[PBEsol] Na4HCl2Br [P2/m]: average electronic part of the relative permittivity = 2.802, polarization-averaged long-wavelength refractive index = 1.674
[r2SCAN+D3(BJ)-ATM] Mg2CdZnO4 [P-4m2], under uniaxial strain of +1% in the [001] direction: average electronic part of the relative permittivity = 3.694, polarization-averaged long-wavelength refractive index = 1.922
[r2SCAN] BaSr5S2Se4 [C2/m]: average electronic part of the relative permittivity = 4.585, polarization-averaged long-wavelength refractive index = 2.141
[r2SCAN+D3(BJ)] Cd2AlNO2 [Cmc2_1] (remark: doubtful): average electronic part of the relative permittivity = 4.845, polarization-averaged long-wavelength refractive index = 2.201
[r2SCAN] Bi3SbO2Te4 [Cm], at the lattice parameters of Bi3SbO2Se4 (remark: doubtful): average electronic part of the relative permittivity = 20.75, polarization-averaged long-wavelength refractive index = 4.556
[PBEsol] Li4Ba2Ca2Sb3As [Cm] (remark: doubtful: it relaxed to a cell whose proportions differ from the given one's by over 8%): average electronic part of the relative permittivity = 10.87, polarization-averaged long-wavelength refractive index = 3.298
[r2SCAN] CaSb2S3O [Cm], on the lattice of CaIn2S3O (remark: doubtful): average electronic part of the relative permittivity = 8.651, polarization-averaged long-wavelength refractive index = 2.941
[SG4] CaCdOSe [P6_3mc] (remark: doubtful): average electronic part of the relative permittivity = 6.033, polarization-averaged long-wavelength refractive index = 2.456
[r2SCAN] BaTiF6 [R-3m], +2.4% uniaxial strain along [11-20], other dimensions held: average electronic part of the relative permittivity = 2.495, polarization-averaged long-wavelength refractive index = 1.579
[r2SCAN+D3(BJ)] ZnO [P3m1] (remark: doubtful): average electronic part of the relative permittivity = 4.444, polarization-averaged long-wavelength refractive index = 2.108 [measured: ZnO (P63mc): electronic permittivity = 3.72; ZnO (phase not stated): refractive index = 2.01 (single value)]
[PBEsol] Sr2In2O2Te3 [C2/m] (remark: doubtful): average electronic part of the relative permittivity = 10.07, polarization-averaged long-wavelength refractive index = 3.173
[r2SCAN] LiTiIrSn [F-43m]: average electronic part of the relative permittivity = 17.77, polarization-averaged long-wavelength refractive index = 4.215, birefringence Δn (ne − no) = 0.000